DFT results

Calculations on the band of the wag of GeH2 bonded to two Si (mixed with the twist of GeH2 bonded to two Si; one mode per cell) at the reacting site before the step Cl* + H* → HCl(g) (with one atom from each of two neighbouring top atoms that aren't dimerised (GeH-Cl and GeH-H); each site atom also has an outer H) on Si(001)-2×1 with all other surface sites capped by H (2.4 nm² surface cell) with rev-vdW-DF2 (remark: not checked against measurements) yield an infrared intensity I⊥ (per cell, field perpendicular to the surface plane) of 0.0 km/mol.

Calculations on the band of the rock of CH3 bonded to Si (mixed with the motion of the slab's own bonds; the higher in wavenumber of 2 such; 11 modes per cell) on amorphous SiO2 with 4.1 Si-CH3 per nm² (1.5 nm² surface cell) with rev-vdW-DF2 (remark: not checked against measurements; one small patch, and a learned potential made the glass; less sure, as it couples to atoms that were held) yield an infrared intensity I⊥ (per cell, field perpendicular to the surface plane) of 120 km/mol.